Simulation summary

crystal  symmetry  method  remark  ΔE_f [eV/atom]  measured
Mn4Al3GaGe4  I4mm  r2SCAN  -  -0.18  -
HfNbCSn  P63mc  MS2  doubtful: it includes the strain energy of another functional's geometry  -0.67  -
Zr3As2O3  Cmcm  LDA  doubtful: it includes the strain energy of another functional's geometry  -2.19  -
A15 trimolybdenum silicide  -  PBEsol  -  -0.38  formation enthalpy -117 kJ/mol, or -0.302 eV/atom (298 K)